Computed values

[r2SCAN] hexagonal La2O3 in P-3m1, defect pair of Ge incorporated on the La sublattice and Si incorporated on the La sublattice (Ge(La)–Si(La)), charge 0, C1 but nearly Cs symmetry, local vibrational mode: the 2nd highest of 4 found about its light atoms: share of the mode's kinetic energy (on the defect's Si) = 0.46, share of the mode's kinetic energy (on an O 1.67 Å from the defect's Si, the higher in share of 2 such) = 0.28, share of the mode's kinetic energy (on an O 1.67 Å from the defect's Si, the lower in share of 2 such) = 0.23, angle of the motion from the c axis (for the defect's Si) = 89 degrees
[r2SCAN] 2H-S2W, defect pair of a W vacancy defect and interstitial H (Vac(W)–H(i)), 2H polytype, at the measured lattice, charge -1, Cs symmetry, local vibrational mode: the 3rd highest of 3, a bend or wag of H across its bond to S (remark: the ground state's spin is unsure): share of the mode's kinetic energy (on the defect's H) = 0.95, share of the mode's kinetic energy (on an S 1.35 Å from the defect's H) = 0.04, angle of the motion from the c axis (for the defect's H) = 89 degrees
[r2SCAN] baddeleyite (O2Zr), defect pair of Al incorporated on the Zr sublattice and Si incorporated on the Zr sublattice (Al(Zr)–Si(Zr)), charge -1, C1 symmetry, local vibrational mode: the 2nd highest of 3: share of the mode's kinetic energy (on the defect's Si) = 0.40, share of the mode's kinetic energy (on an O 1.66 Å from the defect's Si, the higher in share of 2 such) = 0.16, share of the mode's kinetic energy (on an O 1.67 Å from the defect's Si) = 0.16, share of the mode's kinetic energy (on an O 1.66 Å from the defect's Si, the lower in share of 2 such) = 0.15, share of the mode's kinetic energy (on an O 1.65 Å from the defect's Si) = 0.04
[r2SCAN] wurtzite GaN in P63mc, B on Ga's site next to Be on Ga's site, charge 0, Cs symmetry, local vibrational mode: the 8th highest of 11, in a phonon gap: share of the mode's kinetic energy (on the defect's B) = 0.13, share of the mode's kinetic energy (on an N 1.65 Å from the defect's B) = 0.13, share of the mode's kinetic energy (on an N 1.71 Å from the defect's Be) = 0.12, share of the mode's kinetic energy (on an N 1.66 Å from the defect's B) = 0.10, share of the mode's kinetic energy (on an N 1.60 Å from the defect's B) = 0.09, share of the mode's kinetic energy (on the defect's Be) = 0.09
[r2SCAN] 4H-CSi, defect pair of Al incorporated on the Si sublattice and a C self-interstitial (Al(Si)–C(i)), 4H polytype, charge +3, Cs symmetry, local vibrational mode: the 6th highest of 7 found about its light atoms, mostly of atoms other than the defect's C and Al, in a phonon gap (remark: further local modes may be missing): share of the mode's kinetic energy (on a C 2.12 Å from the defect's Al) = 0.60, share of the mode's kinetic energy (on a Si 2.48 Å from the defect's Al, the higher in share of 2 such) = 0.06, share of the mode's kinetic energy (on a Si 2.48 Å from the defect's Al, the lower in share of 2 such) = 0.04
[r2SCAN] Ge, defect pair of substitutional Bi and substitutional S (Bi(Ge)–S(Ge)), at the measured lattice, charge -1, Cs symmetry, local vibrational mode: the 2nd highest of 2 (remark: less sure, as it changed much with one k-point): share of the mode's kinetic energy (on a Ge 2.27 Å from the defect's S, the higher in share of 2 such) = 0.21, share of the mode's kinetic energy (on a Ge 2.27 Å from the defect's S, the lower in share of 2 such) = 0.21, share of the mode's kinetic energy (on the defect's S) = 0.12, share of the mode's kinetic energy (on a nearby Ge, the higher in share of 2 such) = 0.08, share of the mode's kinetic energy (on a nearby Ge, the lower in share of 2 such) = 0.08
[r2SCAN] OZn, defect pair of Al incorporated on the Zn sublattice and Mg incorporated on the Zn sublattice (Al(Zn)–Mg(Zn)), charge +1, Cs symmetry, local vibrational mode: the 7th highest of 9, in a phonon gap: share of the mode's kinetic energy (on the defect's Mg) = 0.34, share of the mode's kinetic energy (on a nearby Zn) = 0.07, share of the mode's kinetic energy (on an O 1.96 Å from the defect's Mg) = 0.07, share of the mode's kinetic energy (on an O 1.95 Å from the defect's Mg, the higher in share of 2 such) = 0.04, share of the mode's kinetic energy (on an O 1.79 Å from the defect's Al) = 0.04, share of the mode's kinetic energy (on an O 1.95 Å from the defect's Mg, the lower in share of 2 such) = 0.03
[r2SCAN] zinc-blende InP in F-43m, C on P's site next to Se on P's site, charge 0, Cs symmetry, local vibrational mode: the 2nd highest of 3: share of the mode's kinetic energy (on the defect's C) = 0.95, share of the mode's kinetic energy (on an In 2.23 Å from the defect's C) = 0.02, angle of the motion from a ⟨110⟩ direction (for the defect's C) = 1 degrees